Calculated properties

Formula, Symmetry, Case, Method, Remark, Result
bare surface of noncrystalline Al2O3, -, "etch step CH2F2(g) → CH2F (on 1 Al and 1 O) + F (on 1 Al) (CH2F2 breaking its C-F bond), simulation box with 1.11 nm² in-plane area", r²SCAN+rVV10, one patch of a glass that a learned potential made; charges from the smooth valence density, q_Bader(reacting O) at the TS -1.50 e; q_Bader(reacting Al) at the TS 2.49 e; q_Bader(reacting C) at the TS 0.73 e; q_Bader(reacting F) at the TS -0.79 e
the reaction SiCl* → Cl* + Si* on Ru/Si-terminated CsCl-type RuSi(110) precovered with 14.4 Si per nm², -, 0.97 nm² cell, RPBE//rev-vdW-DF2, not checked against measurements; the surface itself rearranges; an adsorbed state may be short-lived, reaction energy for separately adsorbed reactants and products -0.01 eV
transition state of the gas-phase ligand exchange MoCp2Cl2 + AlH3 → MoHCpCl2 + AlH2Cp, -, "triplet channel, reaction step 2 of 2", ωB97X-D3(BJ), -, imaginary frequency magnitude 199 1/cm; bond length d_Mo–Al of the additional bond between the two reacting species 2.85 Å; Mayer bond order of the additional Mo–Al bond between the two reactants 0.38; bond length d_Mo–H of the additional bond between the two reacting species 2.63 Å; Mayer bond order of the additional Mo–H bond between the two reactants 0.14; Hirshfeld charge of the first reactant fragment 0.10 e
NH2 adsorbed on amorphous Si3N4 with 4.3 F and 4.3 NH per nm², -, "coverage 0.86 per nm², intact", rev-vdW-DF2//r²SCAN+rVV10, "not checked against measurements; one small patch, and a learned potential made the glass; the surface is metastable, as it has a lower form; a bond of the surface opens", adsorption energy E_ads (negative = exothermic) -1.84 eV
the reactant complex of the gas-phase ligand exchange BHBr2 + BH3 → BH2Br + BH2Br, -, singlet, PBE0-D3(BJ)//ωB97X-D3(BJ), not checked against measurements, relative enthalpy at 298 K (vs. separated reactants) -124.1 kJ/mol
Ir_i in amorphous Al2SiO5, -, "total cell charge +2, mean over cells of the lowest-energy site", r²SCAN, this method missed its lab check; a learned potential made the glass, minimum interatomic distance to Ir 2.03 Å
reaction Ru(tmm)* → Ru(CH2C(CH)CH2)* + H* on Al/Ru-terminated RuAl(110), -, tmm: trimethylenemethane, harmonic transition-state theory on r²SCAN+rVV10//rev-vdW-DF2, the same calculation in rev-vdW-DF2 missed its lab check on barriers; the slab's lower magnetic state isn't used, "decadic logarithm of the forward rate coefficient in s⁻¹ at 200 °C 11.1; decadic logarithm of the forward rate coefficient in s⁻¹ at 300 °C 11.5; decadic logarithm of the forward rate coefficient in s⁻¹ at 400 °C 11.7; log10 k_b (s⁻¹ per site, unit coverages) at 300 °C 8.2"
"SiO2(101) (α-cristobalite, 4.9 single silanols/nm²)", -, "band of the C-N stretch of N bonded to C and Mo (mixed with the Mo-N stretch of N bonded to C and Mo; the higher in wavenumber of 2 such; one mode per cell) at the reacting site after the step O-H* + Mo(NtBu)2(NMe2)2 → O-Mo(NtBu)2(NMe2)* + HNMe2, computational cell 1.6 nm² in area", GGA-PBEsol, "not checked against measurements; the product may have lower forms; rough, from few k-points", IR intensity per cell summed over both in-plane directions 210 km/mol
non-crystalline Ga2O3, -, "Ga atom (bonded to 4 O; to 5 O without the defect; 2.29 Å from the defect) at an O vacancy (charge +2; the missing O was bonded to 3 Ga; nearest metals Ga at 2.3 Å, Ga at 2.3 Å, Ga at 2.5 Å, Ga at 3.1 Å and Ga at 3.1 Å)", r²SCAN, "not checked against measurements; a learned potential made the glass; without the cell's charged background, about 0.2 eV higher per unit of positive charge; with the core hole its sign may differ", "Ga 1s binding energy shift without final-state effects, relative to the Ga average in the defect-free film 0.24 eV; Ga 1s binding energy shift without final-state effects, relative to the same atom in the absence of the defect 0.93 eV"
a Ga dangling bond (backed by two Sb and one O) near the interface of Al2O3 on Ga-terminated GaSb(001), -, "0.2 Å into the GaSb from interface 1, the upper cation-terminated (001) face of GaSb against Al2O3, total charge 0, reaction: Ga• + H2O → Ga-OH + H", HISS, "one path at one site in one model; the released atom ends up bonded, not free; the products have a lower arrangement; not checked against measurements", final-state energy relative to the isolated neutral dangling bond and gas-phase H2O -0.30 eV
Ti2AlN, P6_3/mmc, "osmium diffusion via vacancies, on the Al sublattice, in a pair with one Al vacancy", RPBE on r²SCAN geometries, the same calculation in r2SCAN missed its lab check; diffusion in real samples may be far faster, Q with thermal equilibrium vacancies (relative to bulk Al) 3.86 eV
zincite (ZnO), -, "Ag_Zn–N_O complex, charge +1, spin 1/2, about Cs symmetry, nucleus: O with 4 Zn at 1.94 to 1.98 Å, 4.08 Å from the atom with the most spin, mean of 2 alike", HSE, this charge is never the stable one; the ground state is unsure, oxygen-17 hyperfine interaction tensor eigenvalue closest to zero 6.97 MHz; oxygen-17 hyperfine interaction tensor eigenvalue with the middle absolute value 7.32 MHz; principal component of A(¹⁷O) with the largest absolute value 14.4 MHz; core correction A_1c to the ¹⁷O Fermi-contact hyperfine coupling -1.95 MHz